Calculated properties

Within LAK on r2SCAN geometries, a Ga atom (neighbours O at 1.88, 1.90 and 1.92 Å; nearest metal Ga at 2.81 Å; 1.78 Å from the defect) with the most spin in its sphere at an O vacancy with two H 3.0 Å away (charge +1; as H2; the missing O was bonded to 1 Ga and 2 Zn; the metals nearest to the vacant site are Ga at 1.8 Å, Zn at 2.6 Å, Zn at 2.8 Å, In at 3.1 Å and Ga at 3.7 Å) in a-InGaZnO$_{4}$ at a low density of 4.75 g/cm³ (remark: not checked against measurements; a learned potential made the glass; the structure isn't a minimum in HSE06; the isotropic part lacks core polarization; this form is never the stable one in HSE06) is found to have a ⁶⁹Ga isotropic hyperfine coupling constant of 3029 MHz, a ⁶⁹Ga hyperfine tensor principal component with the smallest absolute value of 2953 MHz, an intermediate-magnitude principal value of the ⁶⁹Ga hyperfine tensor of 2955 MHz and a ⁶⁹Ga HFC tensor principal value of greatest magnitude of 3180 MHz.
A complex of Cl at the O position and Ge at the Zr position (Cl$_\text{O}$–Ge$_\text{Zr}$) in m-O$_{2}$Zr (charge 0, spin 1/2, on the O site with 3 Zr at a mean 2.09 Å, about C1 symmetry, nucleus: Ge with 4 O at 1.82 to 2.16 Å and 1 Cl at 2.43 Å, part of the defect and with the most spin) was studied in r2SCAN on HSE06 geometries (remark: this charge is never the stable one), where its atomic spin population (Voronoi partitioning) equals 0.429 electrons.